First-principles data

DFT (r2SCAN) gives V_O–2F complex near the interface of a-SiO2 on a-InGaZnO4 (in the amorphous InGaZnO4, 2.2 Å away from interface 1) (remark: one site in one model; shallow levels aren't counted) a stable charge across the gap of amorphous InGaZnO4 of 0.00 e.
DFT (r2SCAN) gives an O vacancy with added F near the interface of amorphous Al2O3 on amorphous InGaZnO4 (0.2 Å into the amorphous InGaZnO4 from interface 1) (remark: one site in one model; shallow levels aren't counted) a stable charge across the gap of amorphous InGaZnO4 of 1 e.